First-principles data

| Formula | Space group | Case | Method | Remark | Result |
|---|---|---|---|---|---|
| 3R-molybdenum disulfide | R3m, No. 160 | substitutional Ag on the Mo site (Ag(Mo)), optimal growth conditions for doping, Ag at -0.12 eV and Mo at -2.82 eV on a chemical-potential scale where the pure elements are 0 | r2SCAN+rVV10 with HSE06 band edges | not checked against measurements | E_f(q = +1, EF = E_VBM) 4.27 eV; E_f(q = 0, EF = E_VBM) 4.28 eV; E_f(q = -1, EF = E_VBM) 4.86 eV; defect formation enthalpy with the Fermi energy at midgap 4.15 eV |
| silicon carbodiimide nitride | Aea2, No. 41 | interstitial Cu (Cu(i)), under the most favourable growth conditions for the dopant, Δμ_Cu = 0 eV relative to the elemental phase | r2SCAN with HSE06 band edges | a lower state may be missing; not checked against measurements | E_f(q = +2, EF = E_VBM) -1.16 eV; E_f(q = +1, EF = E_VBM) -0.65 eV; E_f(q = 0, EF = E_VBM) 3.25 eV; E_f(q = -1, EF = E_VBM) 6.61 eV; E_f(q = -2, EF = E_VBM) 11.34 eV; defect formation enthalpy with the Fermi energy at midgap 2.23 eV |